First-principles data

## Hf2CoN (space group Cmcm)
PET-OMat-S (machine-learned potential) results
remark: doubtful: the cell is unstable against strain in DFT
bulk modulus: 180 GPa

## CaBeSi₂As₄ (space group I4̄, #82)
GGA-PBEsol results
bulk modulus: 62 GPa

## CsRb₂TlCl₆ (space group R3, #146)
HISS results
bulk modulus: 15 GPa

## CsRbLiRhBr6 (space group P3m1)
GGA-PBEsol results
bulk modulus: 12 GPa

## KNa₂VO₄ (space group I4̄2m, #121)
LDA+U results
bulk modulus: 53 GPa

## Pt₄Al₃GaGe₄ (space group P4̄3m, #215)
GGA-PBEsol results
bulk modulus: 138 GPa

## CaInSnH (space group P3m1)
LDA results
bulk modulus: 46 GPa

## BaSrZn₂Sn₂ (space group P3̄m1, #164)
GGA-PBEsol results
bulk modulus: 41 GPa

## YSc₂In₂N₅ (space group I4/mmm, #139)
SevenNet-0 (machine-learned potential) results
bulk modulus: 178 GPa

## Mg2CdZnO4 (space group P3m1)
GGA-PBEsol results
bulk modulus: 118 GPa

## Sc2RuIr (space group P4/mmm)
PET-OMAD-S (machine-learned potential) results
bulk modulus: 154 GPa

## Y₂Se₃ (space group C2/c, #15)
PET-MAD-S 1.6 (machine-learned potential) results
bulk modulus: 44 GPa